LAK on r2SCAN geometries run on non-crystalline In–Ga–Zn oxide with [In]:[Ga]:[Zn] = 1:1:4, O atom (bonded to 1 Ga and 2 Zn; 1.59 Å from the defect) at interstitial H (charge -1; as a hydroxyl; nearest metals Zn at 2.3 Å, Zn at 2.5 Å, Zn at 2.5 Å, Zn at 2.6 Å and Ga at 2.9 Å) (remark: such values missed their lab check; a learned potential made the glass; it may ionize in a larger cell; metals trap two of the electrons, and in HSE06 such forms are almost never as stable as charge +1; includes a lasting rearrangement of the glass) finished: C_Q (e²qQ/h) of ¹⁷O = -3.99 MHz
rev-vdW-DF2 run on Rh(CH2CHCH2)3 adsorbed on Rh(211) precovered with 7.3 CO per nm², 1.78 nm² cell (remark: this method missed its lab check on clean surfaces; an adsorbed state may be short-lived; it may split as it lands; it binds differently on the clean surface) finished: adsorption energy difference from the bare surface (positive if weaker) = 1.77 eV
PBEsol ΔSCF on r2SCAN+rVV10 geometries run on Cu(100) (clean surface), surface Cu atom (bonded to 8 Cu, and to N of the adsorbate; 0.3 Å above the adsorbate-free surface's top heavy atom) beside intact adsorbed HfCp(NMe2)3, coverage 0.99 per nm² (remark: its lab check passed, but had no case like this) finished: Cu 2p3/2 core-level binding energy relative to EF (calibrated against one experimental peak) = 932.57 eV, ΔEB(Cu 2p3/2) relative to the substrate line = -0.24 eV
PBEsol on HSE06 geometries run on 4H-SiC in #186, complex of substitutional vanadium on the Si site and substitutional P on the C site, 4H polytype, charge +1, spin 1/2, on the quasi-cubic site of C and the quasi-cubic site of Si, about Cs symmetry, nucleus: P with 3 Si at 2.17 Å and 1 V at 2.31 Å, part of the defect, 2.31 Å from the atom with the most spin finished: spin density integrated over the atom's Voronoi cell = 0.009 electrons
RPBE//rev-vdW-DF2 run on reaction Zr(CH3CH(CH2)CH3)CpCl2* → ZrCpCl2* + CH3CH(CH2)CH3* on Al-terminated D023-ZrAl3(110) (remark: the barrier may be too low, as DFT didn't follow the whole path; the top lies below the separated reactants or products) finished: activation energy from the adsorbed reactant = -0.08 eV
r²SCAN run on C on Si's site with added H near the interface of nitrided SiO2 on the polar faces of 4H-SiC, 5.8 Å into the 4H-SiC from interface 1, the Si face, (0001), of 4H-SiC against nitrided SiO2 (remark: one site in one model; this method missed its lab check) finished: length of the C-H bond, charge 0 = 1.095 angstrom, harmonic C-H stretch wavenumber, charge state 0 = 2875 cm^-1, C-H stretch wavenumber with anharmonic correction, charge 0 = 2637 cm^-1, harmonic ω(C-D) at charge state 0 = 2111 cm^-1, anharmonic C-D stretch wavenumber at charge state 0 = 1985 cm^-1
r2SCAN+rVV10 run on Si dangling bond (backed by two Si and one O) near the interface of SiO2 on Si(001) under 1.5% biaxial compression, 0.7 Å into the Si from interface 2, total charge 0, reaction: Si• + H2 → Si-H + H (remark: one path at one site in one model; the same calculation in HSE06 missed its lab check) finished: ΔE of reaction, isolated reactants to isolated products = 1.30 eV
r2SCAN on HSE06 geometries run on alpha-Al₂O₃ in #167, complex of substitutional Hf on the Al site and substitutional Ga on the Al site, charge 0, spin 1/2, about C3 symmetry, nucleus: O with 2 Al at 1.80 Å and 1 Hf at 2.04 Å, 2.42 Å from the atom with the most spin, mean of 3 alike (remark: this charge is never the stable one; in a test radical the isotropic part was over 25% off the all-electron value) finished: ¹⁷O isotropic hyperfine coupling constant = -61.5 MHz, ¹⁷O anisotropic HFCC A_aniso (A∥ = A_iso + 2A_aniso) = -15.3 MHz
GGA-PBEsol run on α-cristobalite SiO₂(101) surface with 4.9 single silanol groups per nm², band of the torsion of OH bonded to Si (mixed with the bend of SiH bonded to two N and O; the lower in wavenumber of 2 such; one mode per cell) at the reacting site after the step Hf-O-H* + SiH(NMe2)3 → Hf-O-SiH(NMe2)2* + HNMe2 (earlier: HfCl4 binds at O-H and loses Cl as HCl, then H2O replaces the grafted group's Cl with OH, releasing HCl (three times)), 1.6 nm² cell (remark: not checked against measurements; the product may have lower forms; rough, from few k-points) finished: total in-plane IR intensity per cell (both components added) = 49 km/mol
HSE run on rhombohedral AlLaO₃, interstitial Pd (Pdᵢ) diffusion, path: the lowest for long-range travel, charge +2 (remark: rough, as the host's stress is far from linear; depends on the cell's size; not checked against measurements) finished: migration volume ΔVm = ∂Em/∂P = 4.4 Å^3, slope of migration energy vs. tensile biaxial strain in the (001) plane = -209 meV/%, lower limit over orientations of the slope of hopping barrier versus tensile strain, uniaxial loading along [100] = -214 meV/%, maximum strain derivative of the migration barrier over orientations, uniaxial stress along [100] (tensile strain positive) = 38 meV/%
rev-vdW-DF2 run on elementary step cyclo[C(CH₂CH₃)(SiH₃)CHCHCHCH]* → C5H4Et* + SiH₃* on the CoSi₂(110) surface terminated by both cobalt and silicon (remark: this method missed its lab check; a lower path, on which other bonds change too, may exist; it probably has a faster way to split) finished: activation energy from the adsorbed reactant = 2.09 eV, Ea,app (from the gas-phase reactant) = 0.54 eV
DFT-LDA run on orthorhombic Pca2₁ ZrO₂, (011) film at -2% biaxial strain, uniform polarization reversal with the polar and spacer layers swapping roles (remark: the same calculation in r2SCAN+rVV10 missed its lab check; real films switch at far lower fields) finished: intrinsic coercive field from max. dE/dP along the path, forward switching = 9.1 MV/cm, backward-switching intrinsic Ec, from the steepest gradient of the energy–polarization path = 9.1 MV/cm